DFT results

Calculations on the reaction O-H* + SiH(NMe2)3 → O-SiH(NMe2)2* + HNMe2 (SiH(NMe2)3 = tris(dimethylamino)silane) on methylated amorphous SiO₂ with 2.8 Si-CH₃/nm² and 1.4 OH/nm² (model of SiOCH) (1.45 nm² periodic slab, gas held at 10 Pa) with transition-state theory on optB88-vdW//r2SCAN+rVV10 (remark: r2SCAN+rVV10 missed its lab check on sticking probabilities; a higher saddle may lie on the way; one patch of a glass that a learned potential made; the slab may have a lower form) yield an Ea(from adsorbed state, 250 °C) in the Arrhenius rate law of 0.51 eV, a log10 of the forward rate constant from the adsorbed state (s⁻¹) at 250 °C of 6.3, a log kb (base 10, backward reaction, s⁻¹) at 250 °C of 11.0 and a log10 of the reactive uptake coefficient at 250 °C of -2.9.